{"compound": "rock-salt boron nitride", "method": "PBEsol", "total energy per atom referenced to the wurtzite (B4) structure [meV/atom]": 1665}
{"compound": "WC-type niobium nitride", "method": "PBE", "remark": "doubtful: it includes the strain energy of another functional's geometry", "total energy per atom referenced to the wurtzite (B4) structure [meV/atom]": -381.3}
{"compound": "rock-salt cadmium sulfide", "space_group": "Fm-3m, #225", "method": "PBE+D3(BJ)", "total energy per atom referenced to the wurtzite (B4) structure [meV/atom]": 54.31}
{"compound": "cubic indium nitride", "method": "PBE", "remark": "doubtful: it includes the strain energy of another functional's geometry", "total energy per atom referenced to the wurtzite (B4) structure [meV/atom]": 9.65}